First-principles data

AlHg2AgS4 (I-4, no. 82) | strained cells' levels (r2SCAN, without spin-orbit coupling) | electrons' deformation potential: 4.6 eV
Cd4CsP3 (P4/mmm, no. 123) | strained cells' levels (r2SCAN, without spin-orbit coupling) | electrons' deformation potential: 5.8 eV
Sc4Ga4O11 (P1) | strained cells' levels (r2SCAN, without spin-orbit coupling) | electrons' deformation potential: 1.3 eV
In3CuP2S2 (Fmm2, no. 42), temperature: 600, bands: hse06, carriers: electrons, doping: 19 | strained cells' levels (r2SCAN, without spin-orbit coupling) | electrons' deformation potential: 4.5 eV
ordered In0.5Al0.5Sb (I-42d, no. 122) | strained cells' levels (r2SCAN, without spin-orbit coupling) | electrons' deformation potential: 6.1 eV
CuBSeS (Cc, no. 9) | strained cells' levels (r2SCAN, without spin-orbit coupling) | electrons' deformation potential: 2.9 eV
ordered Mg0.25Zn0.75Se (I-42m, no. 121) | strained cells' levels (r2SCAN, without spin-orbit coupling) | electrons' deformation potential: 5.4 eV
BeCdSi2P4 (I-4) | strained cells' levels (r2SCAN, without spin-orbit coupling) | electrons' deformation potential: 1.9 eV
Hf2N2S (Immm, no. 71) | strained cells' levels (r2SCAN, without spin-orbit coupling) | electrons' deformation potential: 3.7 eV
AlAg2BSe4 (I-4, no. 82) | strained cells' levels (r2SCAN, without spin-orbit coupling) | electrons' deformation potential: 6.1 eV
ordered MgSe0.5S0.5 (P-4m2, no. 115) | strained cells' levels (r2SCAN, without spin-orbit coupling) | electrons' deformation potential: 1.6 eV
K3SbSe4 (R3c, no. 161) | strained cells' levels (r2SCAN, without spin-orbit coupling) | electrons' deformation potential: 1.4 eV
CdZn2Te3 (Cc) | strained cells' levels (r2SCAN, without spin-orbit coupling) | electrons' deformation potential: 6.6 eV
HfCuRbSe3 (P2_1/m, no. 11) | strained cells' levels (r2SCAN, without spin-orbit coupling) | electrons' deformation potential: 1.5 eV
ordered Ge0.125Si0.875 (P-43m, no. 215) | strained cells' levels (r2SCAN, without spin-orbit coupling) | electrons' deformation potential: 2.9 eV
CdBiO3 (R3, no. 146) | strained cells' levels (r2SCAN, without spin-orbit coupling) | electrons' deformation potential: 2.9 eV
Bi3SbO7 (P-1, no. 2) | strained cells' levels (r2SCAN, without spin-orbit coupling) | electrons' deformation potential: 2.8 eV
SbS2 (P2_1, no. 4) | strained cells' levels (r2SCAN, without spin-orbit coupling) | electrons' deformation potential: 1.6 eV
Ca2AsI (R-3m) | strained cells' levels (r2SCAN, without spin-orbit coupling) | electrons' deformation potential: 3.1 eV
ZnBa2Si2O7 (C2/c, no. 15) | strained cells' levels (r2SCAN, without spin-orbit coupling) | electrons' deformation potential: 4.1 eV
ordered In0.875Al0.125As (F-43m, no. 216) | strained cells' levels (r2SCAN, without spin-orbit coupling) | electrons' deformation potential: 6.6 eV
CuLu3GeSe7 (P6_3, no. 173) | strained cells' levels (r2SCAN, without spin-orbit coupling) | electrons' deformation potential: 2.1 eV
Zn3Al2Te6 (R3) | strained cells' levels (r2SCAN, without spin-orbit coupling) | electrons' deformation potential: 2.0 eV
InZnLiF6 (P321, no. 150) | strained cells' levels (r2SCAN, without spin-orbit coupling) | electrons' deformation potential: 2.7 eV
BiInS3 (Pnma), temperature: 600, bands: hse06, carriers: electrons, doping: 19 | strained cells' levels (r2SCAN, without spin-orbit coupling) | electrons' deformation potential: 2.0 eV
ullmannite-type IrBiTe | strained cells' levels (r2SCAN, without spin-orbit coupling) | electrons' deformation potential: 3.8 eV
Zn2MgSe3 (Cmc2_1, no. 36), temperature: 600, bands: hse06, carriers: electrons, doping: 19 | strained cells' levels (r2SCAN, without spin-orbit coupling) | electrons' deformation potential: 5.5 eV
Sc3GaO6 (R-3) | strained cells' levels (r2SCAN, without spin-orbit coupling) | electrons' deformation potential: 1.6 eV
Ga4Sr3O9 (P-1, no. 2) | strained cells' levels (r2SCAN, without spin-orbit coupling) | electrons' deformation potential: 1.8 eV
InSc3S6 (I4_1/amd, no. 141), temperature: 600, bands: hse06, carriers: electrons, doping: 19 | strained cells' levels (r2SCAN, without spin-orbit coupling) | electrons' deformation potential: 1.6 eV
orthorhombic MgGeN2 (Pna2_1, no. 33) | strained cells' levels (r2SCAN, without spin-orbit coupling) | electrons' deformation potential: 5.3 eV
AlAgTe2 (I-42d, no. 122) | strained cells' levels (r2SCAN, without spin-orbit coupling) | electrons' deformation potential: 6.3 eV